| Formula | Space group | System | Method | Remark | Result |
|---|---|---|---|---|---|
| HfSeTe | P3m1 | neutral Se vacancy (V_Se), 27-atom cell, from the pure elements | r2SCAN+D3(BJ) | - | ΔE_f 4.3 eV |
| ScIn3 | - | (111) film, about 13 Å thick, with Ga for the outermost In | GGA-PBE | - | work function 4.0 eV |
| GaAlIn2P3As | Pmm2 | - | GGA-PBE | - | E_form -0.3 eV per atom |
| TiMg2GeO6 | R3 | Bi on the Mg site (Bi_Mg) (site 1 of 2), 1 in 8 | GGA-PBE | - | lattice parameter along the a axis 5.142 Å; c-axis length 14.02 Å; doped-site bond distance d_avg, averaged over the 6 nearest neighbours 2.324 Å; per-atom volume change ΔV/V_0 3.923 % |
| GeSi5N8 | Pm | neutral N interstitial, 42-atom cell, from the pure elements | r²SCAN | doubtful: it includes the strain energy of another functional's geometry | ΔE_f 5.1 eV |
| cubic tin telluride (0 0 1) | - | 6.3 Å film | revPBE | doubtful: it includes the strain energy of another functional's geometry | surface energy per unit area 0.1 J/m^2 |
| MgSb2 (0 1 0) | P21/m | 8.1 Å film | GGA-PBEsol | - | work function 4.1 eV |
| TaTe2 | - | sheet | r²SCAN | - | work function 5.0 eV |
| Ag3ClBr2 | P-3m1 | Zn on the Ag site (Zn_Ag) (next to 3 Br and 3 Cl), 1 in 12 | PBE+D4 | doubtful: it includes the strain energy of another functional's geometry | ΔE_sub 0.3 eV |
| rock-salt TiN | Fm-3m | (110) surface, 7.5 Å film | rVV10 | doubtful: it includes the strain energy of another functional's geometry | surface energy per unit area 3.0 J/m^2 |
| Al3Ga2InN6 | P1 | Pb on the Ga site (Pb_Ga) (site 2 of 2), 1 in 4 | GGA-PBE | - | ΔE_sub 4.4 eV |
| SrHfCO | R3m | N substituting for O, 1 in 7 | GGA-PBE | - | ΔE_sub 3.9 eV |